Simulation summary

Sn at a Σ = 19 (116)[1-10] symmetric tilt GB in body-centred cubic Mo, substituting on the most compressed Mo site, one solute atom per 0.61 nm²
functional: r²SCAN
remark: this method missed its lab check
segregation energy from a substitutional site in bulk Mo (negative if bound): -0.38 eV